Computed values

Formula	Symmetry	Method	Remark	Formation energy from the elements [eV/atom]
rhombohedral Be₄Zn₄S₅Se₃	R3m, no. 160	DFT (r2SCAN)	-	-0.97
CaAgIn	I4/mmm	r2SCAN+SOC	-	-0.40
rhombohedral W₃N₂	R3̄c, no. 167	rSCAN	-	-0.07
orthorhombic MoWFe₈	Cmmm, no. 65	DFT (PBEsol)	doubtful: it relaxed to a cell whose proportions differ from the given one's by over 8%	0.05